{"compound": "beta-MgMoO4", "space_group": "C2/m", "system": "Mn substituting for Mo (site 2 of 2), 1 in 4", "method": "r²SCAN", "M_tot per cell [Bohr magnetons]": 1, "maximum site-projected spin moment [Bohr magnetons]": 0.785}
{"compound": "PdAuCu3", "space_group": "C2/c", "system": "(001) surface, 8.7 Å film", "method": "WC", "remark": "doubtful: it includes the strain energy of another functional's geometry", "γ_surf [J m-2]": 1.71}